Computed values

## PtAlO4 (platinum aluminum oxide) (I4_1md, tetragonal)
HSE06 results
calculated minimum direct band gap: 0.44 eV

## La3HgO2 (lanthanum mercury oxide) (Immm, orthorhombic), (0 1 0) surface plane
r2SCAN results
surface energy per unit area: 0.68 J/m²

## Ni2BiS (Pmma)
r2SCAN results
formation energy per atom: -0.24 eV per atom

## V2MnAg2RaO8 (P-3, trigonal)
r²SCAN+U results
remark: the magnetic order is undecided
magnetization M: 0.36 μB per atom